| compound | case | method | remark | shortest N_ads–Pt_surf bond distance [Å] | shortest Hf_ads–O_surf bond distance [Å] | largest Hf-N bond length change upon adsorption [Å] | largest C-N bond length change upon adsorption [Å] | largest C-H bond length change upon adsorption [Å] |
|---|---|---|---|---|---|---|---|---|
| Hf(NMe2)4 adsorbed on Pt(111), with a quarter layer of O in fcc hollows (2×2) | undissociated, 0.94 molecules/nm² | r²SCAN+rVV10 | partly dissociated, with a bond stretched by over 18%; at best metastable, as a reacted form is lower in r2SCAN+rVV10; a bond of the surface opens | 2.09 | 1.91 | 0.400 | 0.040 | -0.015 |